DFT results

Calculations on P42/nmc ZrO2(001) on R-3m NiCl2(0001) with r²SCAN+rVV10 with HSE06 band edges yield a valence band discontinuity ΔEv (positive if higher in the film) of -0.882 eV and a conduction band discontinuity ΔEc (positive if higher in the film) of 0.576 eV. Calculations on rhombohedral Sr2NBr(10-14) deposited on hexagonal BN(0001) with r²SCAN+rVV10 with HSE06 band edges yield a valence band discontinuity ΔEv (positive if higher in the film) of 3.41 eV and a conduction band discontinuity ΔEc (positive if higher in the film) of 0.771 eV. With r²SCAN+rVV10 with HSE06 band edges, we obtain for tetragonal MgF2(100) deposited on trigonal GeO2(10-11) a valence band discontinuity ΔEv (positive if higher in the film) of -1.55 eV and a conduction band discontinuity ΔEc (positive if higher in the film) of 2.65 eV. Calculations on hexagonal MnTe(11-20) deposited on t-HfO2(101) with r²SCAN+rVV10 with HSE06 band edges yield a valence band discontinuity ΔEv (positive if higher in the film) of 4.07 eV and a conduction band discontinuity ΔEc (positive if higher in the film) of -1.17 eV. Calculations on NaCl-type LiI(100) deposited on orthorhombic Li2PdO2(001) with r²SCAN+rVV10 with HSE06 band edges yield a valence band discontinuity ΔEv (positive if higher in the film) of -0.458 eV and a conduction band discontinuity ΔEc (positive if higher in the film) of 1.26 eV. Calculations on Fm-3m LiF(100) on R-3m KTbS2(10-14) with r²SCAN+rVV10 with HSE06 band edges (remark: 4f levels left out) yield a valence band discontinuity ΔEv (positive if higher in the film) of -4.73 eV and a conduction band discontinuity ΔEc (positive if higher in the film) of 3.98 eV. With r²SCAN+rVV10 with HSE06 band edges, we obtain for monoclinic HgCdO2(100) deposited on cubic CdTe(110) a valence band discontinuity ΔEv (positive if higher in the film) of -1.30 eV and a conduction band discontinuity ΔEc (positive if higher in the film) of -0.739 eV. With r²SCAN+rVV10 with HSE06 band edges, we obtain for orthorhombic CaSnO3(010) deposited on monoclinic Al2O3(100) a valence band discontinuity ΔEv (positive if higher in the film) of 0.0576 eV and a conduction band discontinuity ΔEc (positive if higher in the film) of -2.37 eV. With r²SCAN+rVV10 with HSE06 band edges, we obtain for Fm-3m NaI(100) on F-43m CdTe(100), fit 2 a valence band discontinuity ΔEv (positive if higher in the film) of -1.63 eV and a conduction band discontinuity ΔEc (positive if higher in the film) of 1.54 eV. With r²SCAN+rVV10 with HSE06 band edges, we obtain for trigonal BeF2(10-11) deposited on cubic perovskite RbCaF3(100) a valence band discontinuity ΔEv (positive if higher in the film) of -1.71 eV and a conduction band discontinuity ΔEc (positive if higher in the film) of 0.635 eV. With r²SCAN+rVV10 with HSE06 band edges, we obtain for cubic NaCl(100) deposited on tetragonal ZnSnP2(110), fit 3 a valence band discontinuity ΔEv (positive if higher in the film) of -3.20 eV and a conduction band discontinuity ΔEc (positive if higher in the film) of 1.76 eV. With r²SCAN+rVV10 with HSE06 band edges, we obtain for tetragonal GeO2(100) deposited on tetragonal MgH2(100) a valence band discontinuity ΔEv (positive if higher in the film) of -0.210 eV and a conduction band discontinuity ΔEc (positive if higher in the film) of -1.34 eV. Calculations on cubic InSb(110) deposited on cubic CaTe(100) with r²SCAN+rVV10 with HSE06 band edges yield a valence band discontinuity ΔEv (positive if higher in the film) of 0.779 eV and a conduction band discontinuity ΔEc (positive if higher in the film) of -1.16 eV. With r²SCAN+rVV10 with HSE06 band edges, we obtain for cuprite Cu2O(110) deposited on cubic SrZrO3(110) a valence band discontinuity ΔEv (positive if higher in the film) of 2.11 eV and a conduction band discontinuity ΔEc (positive if higher in the film) of -0.785 eV. With r²SCAN+rVV10 with HSE06 band edges, we obtain for cubic NaBr(110) deposited on sillenite-type Bi12SiO20(110) a valence band discontinuity ΔEv (positive if higher in the film) of -0.0995 eV and a conduction band discontinuity ΔEc (positive if higher in the film) of 1.87 eV. Calculations on cubic SrSe(100) deposited on monoclinic As2Se3(010) with r²SCAN+rVV10 with HSE06 band edges yield a valence band discontinuity ΔEv (positive if higher in the film) of 0.399 eV and a conduction band discontinuity ΔEc (positive if higher in the film) of 1.37 eV.